First-principles data

1. polar o-HfO2 with 12.5% of the cations replaced by Y and 3.12% of the O sites left vacant as compensation, stress-free, single Hf28Y4O62 special quasirandom structure, collective polarization reversal through the nonpolar tetragonal intermediate: DFT-r2SCAN spontaneous polarization P_s (half the switched charge along c) 36.7 μC cm⁻²
2. w-Al0.67Sc0.33N:Ga with Ga at 16.7% of cation sites, ε = +3% (biaxial), (0001) film, Al24Sc16Ga8N48 SQS supercell, collective wurtzite-to-wurtzite inversion via the layered-hexagonal geometry: r²SCAN+rVV10 spontaneous polarization P_s (half the switched charge along c) 90.9 μC cm⁻², mean displacement of the anion sublattice relative to the cation sublattice 0.857 angstrom, mean effective charge of an anion over its switching displacement -3.15 e